DFT results

AM05 gives PbZn4S5 (I4/mmm) a density of states within about 0.2 eV of the Fermi level of 0.104 states/eV per atom.
BLYP predicts that Pd6In2SnSb (P-6m2) has a density of states within about 0.2 eV of the Fermi level of 0.470 states/eV per atom.